First-principles data

When Mn2NiGe2 [P-6m2] is calculated with r²SCAN, the net magnetization is 0.0 μB/atom.

We ran r²SCAN on CuPO3 [Pma2] and found that its net magnetization is 0.0 μB/atom.

When Ru2WO6 [P321] is calculated with r²SCAN, the net magnetization is 0.2 μB/atom.

We ran r²SCAN+U on LiFe2(PO4)3 [R-3] and found that its net magnetization is 0.0 μB/atom.

When Ca3Ag4Au3 [I4/mmm] is calculated with r²SCAN, the net magnetization is 0.0 μB/atom.

We ran r²SCAN on Nb3Mn3GeSiB [P-6] and found that its net magnetization is 0.0 μB/atom.

When SnVO2 [Pc] is calculated with r²SCAN+U+rVV10 (remark: the magnetic order is undecided), the net magnetization is 0.0 μB/atom.

When Sr2GaSnN3 [P21/c] is calculated with r²SCAN, the net magnetization is 0.0 μB/atom.

We ran r²SCAN on Co5Al [Cmmm] and found that its net magnetization is 1.5 μB/atom.

When MgCuZn3 [P31] is calculated with r²SCAN, the net magnetization is 0.0 μB/atom.

When AgF [P63/mmc] is calculated with r²SCAN, the net magnetization is 0.0 μB/atom.

We ran r²SCAN+U on NiIr2O5 [C2/m] (remark: the magnetic order is undecided) and found that its net magnetization is 0.0 μB/atom.

When Fe2O2(OH)2·H2O [P21] is calculated with r²SCAN+U+rVV10, the net magnetization is 0.0 μB/atom.

When KTl8YTe6 [I4/m] is calculated with r²SCAN+rVV10, the net magnetization is 0.0 μB/atom.

We ran r²SCAN on luzonite Ga3AlAs4 [P-43m] and found that its net magnetization is 0.0 μB/atom.

When V2CoRu3GeAs [Pmm2] is calculated with GGA-PBEsol, the net magnetization is 0.5 μB/atom.

When Ca3La2Fe2Nb2As2N6S [I4/mmm] is calculated with GGA-PBEsol, the net magnetization is 0.0 μB/atom.

We ran r²SCAN on Zn3RuO5 [Pmn21] and found that its net magnetization is 0.0 μB/atom.

We ran r²SCAN on hexagonal ZrPt3 and found that its net magnetization is 0.0 μB/atom.

We ran r²SCAN+rVV10 on TiCu4As2P2 [P3m1] and found that its net magnetization is 0.0 μB/atom.

We ran r²SCAN on La4Rh3Se [R-3m] and found that its net magnetization is 0.0 μB/atom.

We ran r²SCAN on LiFe2Pt [F-43m] and found that its net magnetization is 1.5 μB/atom.

When SrTiInSi2 [Cmcm] is calculated with r²SCAN (remark: the magnetic order is undecided), the net magnetization is 0.0 μB/atom.

We ran r²SCAN+rVV10 on W2Te3 [C2/m] and found that its net magnetization is 0.0 μB/atom.